Simulation summary

an extra Be atom in amorphous Ru50Zr50 (relaxed from the largest voids, mean over sites) was studied in r²SCAN (remark: not checked against measurements; a learned potential made the glass), where its dissolution energy relative to bulk Be equals -0.58 eV.
K at the Si position (K_Si) in nickel silicide (NiSi) (space group No. 62) (rich limits set by the pure elements or spontaneous vacancies, ignoring other compounds) was studied in r²SCAN (remark: not checked against measurements), where its heat of solution of bulk potassium at the Ni-rich limit equals 3.68 eV and its heat of solution of bulk potassium at the Si-rich limit equals 4.63 eV.
Au on B's site in ZrB2 (space group P6/mmm) (rich limits set by the pure elements or spontaneous vacancies, ignoring other compounds) was studied in r²SCAN (remark: not checked against measurements; may not be converged with the cell's size), where its heat of solution of bulk gold at the Zr-rich limit equals 3.18 eV and its heat of solution of bulk gold at the B-rich limit equals 4.78 eV.
P trapped at a vacancy of Co in CoSi (space group P213) (P next to 6 Co and 4 Si, one Si atom moved from its own site to a site of Co, including the vacancy's formation, P taken from PH3 with release of H2, removed Co referred to the pure element) was studied in r²SCAN (remark: not checked against measurements), where its energy of solution ΔE_sol (ZPE not included) equals 3.80 eV and its E_sol (with ZPE) equals 3.62 eV.
Within r²SCAN+rVV10 on r²SCAN geometries, an extra Zn atom in amorphous Y2O3 (charge +2, Fermi level at mid-gap, mean over cells' lowest sites) (remark: not checked against measurements; a learned potential made the glass; the glass settled further in some cells) is found to have a dissolution energy relative to bulk Zn of -0.95 eV and a solution energy relative to an isolated Zn atom of -2.63 eV.
An interstitial Br atom (Br_i) in Rh-Al compound RhAl (space group No. 221) (most stable site, Br next to 2 Al and 4 Rh, Br taken from HBr with release of H2) was studied in PBEsol on rescaled r²SCAN geometries (remark: not checked against measurements; the small cell strains the interstitial, raising its energy), where its energy of solution ΔE_sol (ZPE not included) equals 9.27 eV and its energy of solution corrected for zero-point vibrations using r2SCAN frequencies equals 9.29 eV.
Na on Si's site in RuSi (space group Pm-3m) was studied in RPBE on r²SCAN geometries (remark: not checked against measurements; may not be converged with the cell's size), where its dissolution energy of Na with elemental bulk Na and Si as reference states equals 1.60 eV.
Within r²SCAN on r²SCAN+rVV10 geometries, one HF molecule in GeSe2 in non-crystalline form (at one cell's lowest site, centred 2.66 Å from the nearest atom of the undisturbed glass, closest contact H to Se 2.13 Å) (remark: not checked against measurements; a learned potential made the glass) is found to have an energy of solution from the gas phase (negative if energetically favourable) of -0.31 eV.
An interstitial Ru atom (Ru_i) in tantalum boride (TaB2) (space group No. 191) was studied in RPBE on r²SCAN geometries (remark: not checked against measurements; it pushes an atom of B off its site), where its dissolution energy of Ru, referenced to bulk Ru equals 5.91 eV.
Ti at the Ta position (Ti_Ta) in tantalum nitride (Ta4N5) (space group No. 87) (rich limits set by the pure elements or spontaneous vacancies, ignoring other compounds) was studied in RPBE on r²SCAN geometries (remark: not checked against measurements), where its heat of solution of bulk titanium at the Ta-rich limit equals -1.32 eV and its heat of solution of bulk titanium at the N-rich limit equals -3.09 eV.
Within optB86b-vdW on r²SCAN geometries, an interstitial Al atom (Al_i) in tantalum nitride (TaN) (space group No. 189) (remark: not checked against measurements; may not be converged with the cell's size) is found to have a dissolution energy of Al, referenced to bulk Al of 7.80 eV.
Within rev-vdW-DF2 on r²SCAN+rVV10 geometries, one Cl2 molecule in amorphous GeS2 (at one cell's lowest site, centred 3.15 Å from the nearest atom of the undisturbed glass, closest contact Cl to S 3.07 Å) (remark: not checked against measurements; a learned potential made the glass; for the intact gas, which may also react with the glass) is found to have an energy of solution from the gas phase (negative if energetically favourable) of -0.58 eV.
an extra Mn atom in FSG dielectric (SiOF) (7% F) (charge +2, Fermi level at mid-gap, mean over cells' lowest sites) was studied in r²SCAN+rVV10 on r²SCAN geometries (remark: not checked against measurements; the glass is a bond-switching model), where its dissolution energy relative to bulk Mn equals 1.93 eV and its solution energy relative to an isolated Mn atom equals -1.53 eV.
Bromine trapped by the carbon vacancy in tungsten carbide (WC) (space group No. 187) (Br next to 6 W and 8 C, including the vacancy's formation, Br taken from HBr with release of H2, removed C referred to the pure element) was studied in RPBE on rescaled r²SCAN geometries (remark: not checked against measurements), where its energy of solution ΔE_sol (ZPE not included) equals 6.68 eV and its energy of solution corrected for zero-point vibrations using r2SCAN frequencies equals 6.71 eV.
an extra Rh atom in amorphous SiO2 of ordinary density, built by bond switching (charge +2, Fermi level at mid-gap, mean over cells' lowest sites) was studied in DD-PBE0 on r²SCAN geometries (remark: not checked against measurements; the glass is a bond-switching model), where its solution energy relative to an isolated Rh atom equals 0.05 eV.
Within optB86b-vdW on r²SCAN geometries, Be at the Al position (Be_Al) in titanium aluminum nitride (TiAlN2) (space group No. 141) (an ordered alloy) (remark: not checked against measurements) is found to have a dissolution energy of Be with elemental bulk Be and Al as reference states of 0.89 eV.